Calculated properties

Q: What does DFT (PBEsol) give for O at the Σ9 (221)[1-10] symmetric tilt grain boundary in fcc Ir (one solute atom per 0.89 nm²) (remark: only its sign in r2SCAN was checked against measurements)?
A: The Rice-Wang strengthening energy per solute atom (positive = strengthening, negative = embrittling), solute left at its as-cleaved site is -2.74 eV.

Task: estimate the DFT (r2SCAN) result for nickel impurity at the CSL Σ7 (213̄0)[0001] symmetric tilt boundary in close-packed hexagonal ruthenium (one solute atom per 0.61 nm²) (remark: only its sign was checked against measurements; the host has moments that may be an artifact).
Answer: Rice-Wang strengthening energy per solute atom (positive = strengthening, negative = embrittling), solute left at its as-cleaved site -0.16 eV and change in the Griffith work of interfacial separation due to the solute (solute left at the site where cleavage finds it) -0.04 J m-2

Task: estimate the RPBE result for an interstitial N atom at the Ru(0001)/CoSi₂(111) coincidence interface with Si termination on the CoSi₂ side (one solute atom per 0.86 nm², matched at 7:13 surface cells, rotated by 5.2°, Ru strained by 2% and 2%) (remark: the same calculation in r2SCAN missed its lab check; an idealized interface, with no sites tried inside the Ru; the conductor would break within itself first).
Answer: change in ideal work of separation per segregant atom, Rice-Wang thermodynamic model, segregant on the Ru fracture surface (negative if embrittling) -2.07 eV

Q: What does DFT (r2SCAN) give for Re at the Σ9 (114)[1-10] symmetric tilt grain boundary in bcc Mo (one solute atom per 0.84 nm²) (remark: only its sign was checked against measurements)?
A: The Rice-Wang embrittlement energy per solute atom, signed negative for embrittlers and positive for cohesion enhancers, solute at its lowest-energy site on either fracture surface is 0.44 eV and the areal change in separation energy caused by the solute, for the most favorable site on either fracture surface is 0.08 J m-2.

Task: estimate the RPBE result for Cl substituting for Mo at the coincidence interface of tetragonal MoSi₂(110) with Ta-terminated WC-type TaN(0001) (one solute atom per 0.71 nm², matched at 4:9 surface cells, rotated by 0.1°, TaN strained by 2.8% and 2.5%) (remark: the same calculation in r2SCAN missed its lab check; an idealized interface, with no sites tried inside the TaN; the conductor would break within itself first).
Answer: Rice-Wang embrittlement energy per solute atom, signed negative for embrittlers and positive for cohesion enhancers, solute ending up on the MoSi₂ fracture surface -3.53 eV

Task: estimate the DFT (r2SCAN) result for Rh (fcc) sigma-7 (321)[1̄11] symmetric tilt grain boundary with Co solute (one solute atom per 0.81 nm²) (remark: only its sign was checked against measurements; the host has moments that may be an artifact).
Answer: Rice-Wang embrittlement energy per solute atom, signed negative for embrittlers and positive for cohesion enhancers, solute at its lowest-energy site on either fracture surface -0.20 eV and areal change in separation energy caused by the solute, for the most favorable site on either fracture surface -0.04 J m-2

Q: What does DFT (PBEsol) give for Sb segregated at the Σ5 (310)[001] symmetric tilt grain boundary in fcc Cu (one solute atom per 0.81 nm²) (remark: only its sign in r2SCAN was checked against measurements)?
A: The Rice-Wang strengthening energy per solute atom (positive = strengthening, negative = embrittling), solute left at its as-cleaved site is -0.74 eV.

Task: estimate the RPBE result for substitutional Si on the Sc site at the Al₃Sc(111)/Ti(0001) coincidence interface (one solute atom per 0.87 nm², matched at 1:4 surface cells, rotated by 0°, Ti strained by -1.6% and -1.6%) (remark: the same calculation in r2SCAN missed its lab check; an idealized interface, with no sites tried inside the Ti; the conductor would break within itself first).
Answer: Rice-Wang embrittlement energy per solute atom, signed negative for embrittlers and positive for cohesion enhancers, solute ending up on the Al₃Sc fracture surface 0.98 eV

Q: What does rev-vdW-DF2 give for S substituting for Si at the coincidence interface of tetragonal MoSi2(110) with two sheets of graphene (one solute atom per 0.71 nm², matched at 4:13 surface cells, rotated by 13.9°, graphene strained by 2.1% and 1.8%) (remark: the same calculation in r2SCAN missed its lab check; an idealized interface, with no sites tried inside the graphene)?
A: The Rice-Wang embrittlement energy per solute atom, signed negative for embrittlers and positive for cohesion enhancers, solute ending up on the MoSi₂ fracture surface is -0.58 eV.

Task: estimate the DFT (r2SCAN) result for interstitially dissolved O at the [001] symmetric tilt Σ5 (310) boundary in CsCl-type RuAl (one solute atom per 0.84 nm²) (remark: not checked against measurements).
Answer: Rice-Wang embrittlement energy per solute atom, signed negative for embrittlers and positive for cohesion enhancers, solute at its lowest-energy site on either fracture surface -0.79 eV, areal change in separation energy caused by the solute, for the most favorable site on either fracture surface -0.15 J m-2 and ΔE_seg,surf vs interstitial site in bulk RuAl, most stable site on either fracture surface, negative if bound -2.50 eV

Q: What does RPBE give for Cl at the coincidence-site interface joining Mo(110) to TiN(001) (one solute atom per 0.84 nm², matched at 12:10 surface cells, rotated by 26.2°, TiN strained by -1.9% and -4.1%) (remark: the same calculation in r2SCAN missed its lab check; an idealized interface, with no sites tried inside the TiN; the fracture surfaces are metastable)?
A: The change in ideal work of separation per segregant atom, Rice-Wang thermodynamic model, segregant on the Mo fracture surface (negative if embrittling) is -3.59 eV.

Q: What does DFT (r2SCAN) give for interstitial N at the (211) twin boundary in θ-CuAl2 (one solute atom per 0.74 nm²) (remark: not checked against measurements)?
A: The Rice-Wang embrittlement energy per solute atom, signed negative for embrittlers and positive for cohesion enhancers, solute at its lowest-energy site on either fracture surface is 0.31 eV, the areal change in separation energy caused by the solute, for the most favorable site on either fracture surface is 0.07 J m-2 and the ΔE_seg,surf vs interstitial site in bulk CuAl₂, most stable site on either fracture surface, negative if bound is 0.09 eV.